First-principles data

ordered Cs1.5Rb0.5Se in P-4m2 by GGA-PBEsol -> reciprocal of the direction-averaged inverse hole effective mass 1.855 m_0, isotropic shear modulus μ (Hill approximation) 5.62 GPa, aggregate Young's modulus Y (VRH) 14.88 GPa, C11 21.33 GPa, C12 11.93 GPa
TiMo3C2N2 in I4/mmm by PET-MAD-S 1.6 (machine-learned potential) -> cell volume per atom 10.1 Å3/atom
Ta5Zr in Cmmm by HSE12s -> calculated bandgap 0.00 eV
NbMoSSe3 in P3m1 by LAK -> DOS near EF (about ±0.2 eV) 0.437 states/eV per atom
Y3Mg2Al in P4/mmm, lattice parameters set to Y3Ag2Al values by rev-vdW-DF2 -> DOS near EF (about ±0.2 eV) 0.905 states/eV per atom
Rb2NaTiOF5 in I4mm by SevenNet-l3i5+D3(BJ) (machine-learned potential) -> formation energy -3.13 eV/atom
ordered MgS0.25Te0.75 in Pmm2 by MS0 -> cell volume per atom 30.7 Å3/atom
CdZn2S2Se in Cmc21 by GGA-PBEsol -> minimum optical phonon frequency ω_min at the Γ point (imaginary modes negative) 49.19 cm-1
Ra2SeF2 in I4/mmm by PBEsol+D4+SOC (remark: doubtful) -> reciprocal of the direction-averaged inverse hole effective mass 0.917 m_0
CsHF in C2/m by GGA-PBEsol -> cell volume per atom 22.8 Å3/atom
MgZn2O3 in P3m1, +4.5% biaxial strain in the (0001) plane by GGA-PBEsol -> energy relative to the unstrained structure 33.86 meV atom⁻¹, average in-plane stress (σxx + σyy)/2 (tensile > 0) 10.37 GPa
NaLiCdTiO4 in I-4, -1.5% (001) biaxial strain by HSE06+BSE -> ground-state direct-exciton binding energy 0.758 eV, energy of the first bright exciton 4.462 eV, refractive index n at 589 nm with electron-hole interaction 1.988